zinc-blende GaP [F-43m], vacancy of P, charge -2, spin 1/2, about C2 symmetry, nucleus: P with 4 Ga at 2.36 to 2.39 Å, 6.39 Å from the atom with the most spin, mean of 2 alike; PBEsol on HSE06 geometries (remark: this charge is never the stable one); net spin on the atom (in its Voronoi cell) 0.015 electrons
the gas-phase dissociation GeHMe2 → GeMe2 + H; B2GP-PLYP-D3(BJ)//ωB97X-D3(BJ) (remark: not checked against measurements; a structure keeps a stray imaginary mode); bond dissociation energy at 0 K 2.25 eV
gas-phase dissociative ionization e⁻ + VCp → V + Cp⁺ + 2 e⁻; B2GP-PLYP-D3(BJ)//ωB97X-D3(BJ) (remark: not checked against measurements; a ground state's spin is unsure); thermochemical threshold energy at 0 K 11.68 eV
oxygen atom replacing selenium in a free-standing 1T-SnSe$_{2}$ monolayer; dielectric-dependent range-separated hybrid r²SCAN (remark: the defect holds the carrier little better than the perfect sheet does; such values missed their lab check); transition level above valence band (+2/0) 0.17 eV; transition level below conduction band (+2/0) 2.19 eV; transition level relative to the vacuum level (+2/0) -6.88 eV
gaseous TiCp, name: (cyclopentadienyl)titanium; ωB97M-V//ωB97X-D3(BJ) (remark: a ground state's spin is unsure); Ti 4s share of the extra electron's orbital in the relaxed anion 77 %; Ti 3d share of the extra electron's orbital in the relaxed anion 4 %; share of the extra electron's orbital in the relaxed anion that lies outside the free atoms' occupied shells 18 %; root-mean-square radius of the extra electron's orbital in the relaxed anion 2.8 Å
zinc-blende-type AlN alloyed with Sc at a cation fraction of 4.17%, stress-free, Al$_{46}$Sc$_{2}$N$_{48}$ SQS supercell, one configuration; r²SCAN+rVV10; volume per cation site 21.10 Å³
carbon-depositing step CC(O)CHCO* → OCCHCO* + C* on the (0001) face of cobalt; harmonic transition-state theory on optB88-vdW//rev-vdW-DF2 (remark: the same calculation in rev-vdW-DF2 missed its lab check on barriers); log10 of the forward rate constant in s⁻¹ (200 °C) 6.8; log10 of the forward rate constant in s⁻¹ (300 °C) 7.9; log10 of the forward rate constant in s⁻¹ (400 °C) 8.6; log10 of the backward rate constant in s⁻¹ (300 °C, per site at unit coverages) 6.4
gaseous InH(OH2)⁺, doublet, cation of: aquahydridoindium; ωB97X-D3(BJ); Hirshfeld charge on the In atom 0.76 e; Hirshfeld charge on the lone H on the central In -0.02 e; Hirshfeld charge on the aqua ligand 0.26 e; Hirshfeld spin population on the In atom 0.69; Hirshfeld spin population on the lone H on the central In 0.28; Hirshfeld spin population on the aqua ligand 0.03